Calculations on the Pd_{Hf} defect in monoclinic HfO₂ in P2₁/c, #14 with r2SCAN meta-GGA yield a Q_Bader(Pd), q = 0 of 1.52 e, a Q_Bader(Pd), q = -1 of 1.32 e, a Q_Bader(Pd), q = -2 of 0.93 e, a Q_Bader(Pd), q = -3 of 0.60 e and a Q_Bader(Pd), q = -4 of 0.09 e.
With r2SCAN+rVV10, we obtain for the Pd_{In} defect in ZB InP a Q_Bader(Pd), q = 0 of -0.01 e and a Q_Bader(Pd), q = -2 of -0.10 e.